{"compound": "K2TaNbO6", "space_group": "Pmm2", "system": "+3.6% shear strain between [001] and [100]", "lab value": "unstrained KTa0.5Nb0.5O3 (alloy): band gap = 3.6 eV", "method": "r²SCAN", "remark": "doubtful: the cells may differ in a second way, such as a distortion that only some of them made, so their differences needn't come from the stated change", "calculated energy gap [eV]": 2.4}
{"compound": "HfTaS2Se2", "space_group": "Pm", "system": "+3% biaxial strain parallel to (100)", "method": "LDA", "calculated energy gap [eV]": 0.0}